We ran HSE on Ag2GaAlS4 in I-4 and found that its calculated least direct gap is 2.71 eV.